We ran PBEsol ΔSCF on r2SCAN+rVV10 geometries on a surface Ru atom (bonded to 6 Al and 4 Ru, and to O of the adsorbate; level with the adsorbate-free surface's top heavy atom; one of 2 alike) beside reacted RuO4 (split into O2Ru (on Al and Ru) and 2 × O (on Al and Ru)) on bare RuAl(110) (coverage 1.00 per nm²) (remark: its lab check passed, but had no case like this; other products may be lower) and found that its core-level Ru 3d5/2 binding-energy shift (relative to the substrate's own line) is 0.30 eV.